Simulation summary

Calculations on an O atom (bonded to 3 In and 1 Ga; 3.26 Å from the defect) at interstitial H (charge +1; as a hydroxyl; nearest metals Zn at 2.3 Å, In at 2.7 Å, In at 2.7 Å, In at 2.8 Å and Zn at 3.0 Å) in InGaZnO<sub>4</sub> quenched into the amorphous state at 3 K ps⁻¹ with HSE06 on r2SCAN geometries (remark: such values missed their lab check; a learned potential made the glass) yield a quadrupole coupling C_Q of ¹⁷O of -3.00 MHz.